Crystal & Theory & Remark & ΔE$_{diss}$(0 K) [eV] \\
\hline
anion dissociation (AlHBr⁻ → AlBr⁻ + H, gas phase) & ωB97M-V//ωB97X-D3(BJ) & not checked against measurements & 2.99 \\
the gas-phase dissociation BOCl⁺ → BCl + O⁺ & ωB97M-V//ωB97X-D3(BJ) & not checked against measurements; unsure, as CCSD(T) disagrees & 9.65 \\